Computed values

ωB97M-V/SMD//B3LYP-D4 predicts that the aqueous cleavage of the Si-Si bond of Si(SiH3)2F-SiH3 (a cluster model of silicon) by OH⁻ (3 further explicit waters, etchant at 1 mol/L, associative path) (remark: this method missed its lab check; rough, as its top isn't a saddle) has a Gibbs free energy barrier at 25 °C (largest rise from the reactants or any preceding minimum) of 26.2 kJ/mol and a log10 of the Eyring rate constant per bond (s⁻¹) at 25 °C and 1 M etchant of 8.2. LC-ωPBE-D3(BJ)/SMD//B3LYP-D4 predicts that the aqueous cleavage of the Si-O bond of SiF2-O in the ring SiF2O(SiH2O)2 (a cluster model of strained SiO2) by water (helped by H3PO4) (3 extra explicit H2O, [etchant] = 1 M, associative pathway) (remark: this method missed its lab check) has a Gibbs free energy barrier at 25 °C (largest rise from the reactants or any preceding minimum) of 50.8 kJ/mol and a log10 of the Eyring rate constant per bond (s⁻¹) at 25 °C and 1 M etchant of 3.9. ωB97M-V/C-PCM//B3LYP-D4 gives the aqueous cleavage of the Ge-Ge bond of GeH2(GeH3)-GeH3 (a cluster model of germanium) by HF with acetic acid (3 more waters included explicitly, 1 mol dm⁻³ etchant with its components already associated, proceeds directly with no adduct) (remark: this method missed its lab check; ωB97M-V's barriers for Ge and SiGe are far above those from measured etch rates) a Gibbs free energy barrier at 25 °C (largest rise from the reactants or any preceding minimum) of 171.3 kJ/mol and a log10 of the Eyring rate constant per bond (s⁻¹) at 25 °C and 1 M preassociated etchant of -17.2. ωB97M-V/C-PCM//B3LYP-D4 predicts that Si-Si oxidation in Si(SiH<sub>3</sub>)(OH)<sub>2</sub>-SiH<sub>3</sub> (Si cluster model) by aqueous H<sub>2</sub>O<sub>2</sub> + HF (3 further explicit waters, etchant at 1 mol/L, its parts already together, an alternative to the lowest path found, multistep oxidation) (remark: this method missed its lab check) has a Gibbs free energy barrier at 25 °C (largest rise from the reactants or any preceding minimum) of 90.8 kJ/mol. ωB97M-V/SMD//B3LYP-D4 gives the aqueous cleavage of the Si-C bond of Si(CH2SiH3)2(OH)-CH2SiH3 (a cluster model of SiC or SiCO) by HF (3 further explicit waters, etchant at 1 mol/L, an alternative to the lowest path found, associative path) (remark: this method missed its lab check) a Gibbs free energy barrier at 25 °C (largest rise from the reactants or any preceding minimum) of 163.1 kJ/mol. r2SCAN-D4/SMD//B3LYP-D4 predicts that the aqueous oxidation of the Si-Ge bond of Si(GeH3)F2-GeH3 (a cluster model of SiGe) by H2O2 (3 further explicit waters, etchant at 1 mol/L, multistep oxidation) (remark: this method missed its lab check; ωB97M-V's barriers for Ge and SiGe are far above those from measured etch rates) has a Gibbs free energy barrier at 25 °C (largest rise from the reactants or any preceding minimum) of 27.6 kJ/mol and a log10 of the Eyring rate constant per bond (s⁻¹) at 25 °C and 1 M etchant of 8.0. LC-ωPBE-D3(BJ)/SMD//B3LYP-D4 predicts that the aqueous cleavage of the Ge-O bond of Ge(OH)F2-OGe(OH)3 (a cluster model of GeO2) by H2O2 (keeping its O-O bond) (3 further explicit waters, etchant at 1 mol/L, associative path) (remark: this method missed its lab check) has a Gibbs free energy barrier at 25 °C (largest rise from the reactants or any preceding minimum) of 35.8 kJ/mol and a log10 of the Eyring rate constant per bond (s⁻¹) at 25 °C and 1 M etchant of 6.5. DLPNO-CCSD(T)/CBS//B3LYP-D4 plus ωB97M-V/SMD solvation gives the aqueous cleavage of the P-O bond of [PH(O)2-OCH2CH3]⁻ by acid hydrolysis with H3O⁺ (direct reaction in 1 M etchant without forming an adduct, 3 extra explicit solvent waters) (remark: this method missed its lab check) a Gibbs free energy barrier at 25 °C (largest rise from the reactants or any preceding minimum) of 108.3 kJ/mol and a log10 of the Eyring rate constant per bond (s⁻¹) at 25 °C and 1 M etchant of -6.2. ωB97M-V/C-PCM//B3LYP-D4 predicts that the aqueous cleavage of the Si-N bond of SiH3-NHSiH3 (a cluster model of hydrogen-rich nitride or polysilazane) by acid hydrolysis with H3O⁺ (3 further explicit waters, etchant at 1 mol/L, an alternative to the lowest path found, associative path) (remark: this method missed its lab check; rough, as a constrained structure stands in for a saddle; ωB97M-V's Si-N barriers are far below those from measured etch rates) has a Gibbs free energy barrier at 25 °C (largest rise from the reactants or any preceding minimum) of 31.8 kJ/mol. ωB97M-V/SMD//B3LYP-D4 predicts that the aqueous oxidation of the Si-As bond of SiH2(OH)-AsH2 (a cluster model of arsenic-doped silicon) by H2O2 (3 further explicit waters, etchant at 1 mol/L, an alternative to the lowest path found, multistep oxidation) (remark: this method missed its lab check; probably too high, as this functional overestimates saddles with a long O-O bond) has a Gibbs free energy barrier at 25 °C (largest rise from the reactants or any preceding minimum) of 125.5 kJ/mol. ωB97M-V/SMD//B3LYP-D4 gives the aqueous cleavage of the Si-N bond of Si(NHSiH3)(OSiH3)(OH)-NHSiH3 (a cluster model of silicon oxynitride) by HF (3 further explicit waters, etchant at 1 mol/L, associative path) (remark: this method missed its lab check; ωB97M-V's Si-N barriers are far below those from measured etch rates) a Gibbs free energy barrier at 25 °C (largest rise from the reactants or any preceding minimum) of 51.8 kJ/mol, a log10 of the Eyring rate constant per bond (s⁻¹) at 25 °C and 1 M etchant of 3.7 and a log10 of the dilute-limit bimolecular TST rate constant per bond in M⁻¹ s⁻¹ at 25 °C of 3.7. ωB97M-V/SMD//B3LYP-D4 gives ethylenediamine-assisted hydrolysis of the Si–O bond in the low-k organosilicate cluster model Si(CH<sub>3</sub>)<sub>3</sub>–OSiH<sub>3</sub> in aqueous solution (3 extra explicit H2O, [etchant] = 1 M, associative pathway) (remark: this method missed its lab check) a Gibbs free energy barrier at 25 °C (largest rise from the reactants or any preceding minimum) of 87.1 kJ/mol, a log10 of the Eyring rate constant per bond (s⁻¹) at 25 °C and 1 M etchant of -2.5 and a log10 of the dilute-limit bimolecular TST rate constant per bond in M⁻¹ s⁻¹ at 25 °C of -2.5. LC-ωPBE-D3(BJ)/SMD//B3LYP-D4 predicts that the reaction of HF<sub>2</sub>⁻ with Si(OSiH<sub>3</sub>)<sub>3</sub>-GeH<sub>3</sub> in water, breaking the Si–Ge bond (cluster model of native-oxide-covered SiGe) (3 extra explicit H2O, [etchant] = 1 M, associative pathway) (remark: this method missed its lab check; B3LYP-D4 and ωB97M-V disagree, so the saddle may be misplaced; ωB97M-V's barriers for Ge and SiGe are far above those from measured etch rates) has a Gibbs free energy barrier at 25 °C (largest rise from the reactants or any preceding minimum) of 79.2 kJ/mol and a log10 of the Eyring rate constant per bond (s⁻¹) at 25 °C and 1 M etchant of -1.1. ωB97M-V/SMD//B3LYP-D4 predicts that Ga-As bond breaking by H<sub>3</sub>PO<sub>4</sub>(aq) in GaAs modeled as a Ga(OH)<sub>2</sub>(H<sub>2</sub>O)-AsH<sub>2</sub> cluster (extra explicit waters: 6, etchant: 1 M, path: new group binds to the metal first) (remark: this method missed its lab check; the metal has fewer neighbors than in many solids, so may react far more easily than its film; the metal may hold too few waters; ωB97M-V's barriers on metals are below measured ones) has a Gibbs free energy barrier at 25 °C (largest rise from the reactants or any preceding minimum) of 81.2 kJ/mol and a log10 of the Eyring rate constant per bond (s⁻¹) at 25 °C and 1 M etchant of -1.4. ωB97M-V/SMD//B3LYP-D4 gives silicon oxidation by aqueous H<sub>2</sub>O<sub>2</sub> in the cluster approximation (Si-Si bond of SiH(OH)<sub>2</sub>-SiH<sub>3</sub>) (3 additional explicit water molecules, 1 M etchant, stepwise oxidation, alternative to the lowest pathway found) (remark: this method missed its lab check) a Gibbs free energy barrier at 25 °C (largest rise from the reactants or any preceding minimum) of 98.7 kJ/mol. LC-ωPBE-D3(BJ)/SMD//B3LYP-D4 gives the Si–N bond-breaking reaction of Si(OH)<sub>3</sub>-N(SiH<sub>3</sub>)<sub>2</sub> (a cluster representing silicon nitride) with F⁻ and NH<sub>4</sub>⁺ in water (with 3 extra water molecules treated explicitly, 1 mol L⁻¹ preassembled etchant, via an associative pathway) (remark: this method missed its lab check; ωB97M-V's Si-N barriers are far below those from measured etch rates) a Gibbs free energy barrier at 25 °C (largest rise from the reactants or any preceding minimum) of 60.3 kJ/mol and a log10 of the Eyring rate constant per bond (s⁻¹) at 25 °C and 1 M preassociated etchant of 2.2.